DFT results

According to r²SCAN, Mg$_3$Rh$_4$Sb (R$\bar{3}$m) has an unscreened free-electron (Drude) plasma energy of 4.11 eV, an energy of the lowest-lying plasmon of 18.03 eV, a localized surface plasmon resonance quality factor −ε$_1$/ε$_2$ at 633 nm of 0.10, a total solar absorptance of an opaque surface of 44 %, a fraction of daylight transmitted by a 10-nm-thick film of 27 % and a width of the hyperbolic region of 0.00 eV.

At the r²SCAN level, Sc3Cu2In4 (C2/m) shows a ρλ figure of merit along the worst transport axis of 18.1 ×10⁻¹⁶ Ω m² and a charge-current spin polarization P$_j$ of -20 %.